GaN with dual cation substitution by Mg (12.5%) and Zr (12.5%) in the layered-hexagonal (h-BN-type) phase, layers held planar, stress-free, one quasi-random Ga36Mg6Zr6N48 cell | r2SCAN+rVV10 (remark: the same calculation in HSE06 missed its lab check) | computed electronic band gap (counting any defect levels) 1.75 eV
SiCl4 adsorbed on GaN(0001), with H on three in four of the top Ga atoms, coverage 0.95 per nm², intact | ωB97M-V//r2SCAN+rVV10 (remark: not checked against measurements; the slab has an unscreened polarization field; at best metastable, as a reacted form is lower in r2SCAN+rVV10; a bond of the surface opens) | adsorption energy E_ads (negative = exothermic) -0.88 eV
Al3Ti (space group I4/mmm, no. 139), N(i) defect, most stable site, N next to 4 Al and 2 Ti, N taken from NH3 with release of H2 | PBEsol on rescaled r2SCAN geometries (remark: not checked against measurements) | solution energy E_sol excluding zero-point energy 0.14 eV | heat of solution with the ZPE correction calculated in r2SCAN -0.28 eV
gas-phase dissociative ionization e⁻ + GaBr3(NHMe2) → GaBr2(NHMe2)⁺ + Br + 2 e⁻ | B2GP-PLYP-D3(BJ)//ωB97X-D3(BJ) (remark: not checked against measurements) | thermochemical threshold Eth(0 K) 10.13 eV